Calculated properties

compound & symmetry & method & result \\
\hline
Sc$_2$PdB$_3$C$_3$Bi & P3 & r2SCAN & crystal density 5.72 g/cm³; decomposition energy ΔE$_d$ (compound minus competing phases) 123 meV per atom; cohesive energy 6.04 eV atom⁻¹ \\
Ti$_3$B$_2$C$_2$ & R$\bar{3}$m & r2SCAN & crystal density 4.74 g/cm³; decomposition energy ΔE$_d$ (compound minus competing phases) 10 meV per atom; cohesive energy 6.98 eV atom⁻¹; DOS(E$_F$) 0.13 per eV per atom \\